compound; case; method; remark; σ_peak (O K-edge absorption, 1st of 4 peaks) [Mb]; O K-edge XAS peak cross-section (peak 2 of 4) [Mb]; σ_abs at the 3rd of 4 O K-edge peaks [Mb]; cross section at the 4th of 4 maxima in the O K-edge XANES [Mb]
low-density a-InGaZnO4 (ρ = 5.24 g/cm³); "O atom (neighbours Zn at 1.85 Å (which has 3 O), Ga at 1.90 Å (5 O), Ga at 1.95 Å (4 O); 3.53 Å from the defect) at an O vacancy (charge 0; the missing O was bonded to 1 In, 1 Ga and 1 Zn; nearest metals Ga at 1.5 Å, In at 1.9 Å, Zn at 3.0 Å, Zn at 3.4 Å and Zn at 3.7 Å), 1 eV broadening, energy scale calibrated to ZnO's measured peak"; LAK with a full core hole on r2SCAN geometries; "not checked against measurements; a learned potential made the glass"; 1.03; 0.94; 0.71; 0.43